DFT results

L21 CrCo2Ga, silicon-for-gallium substitution, 1 out of 8 by MACE-MPA-0 (machine-learned potential) → ΔE_sub -0.69 eV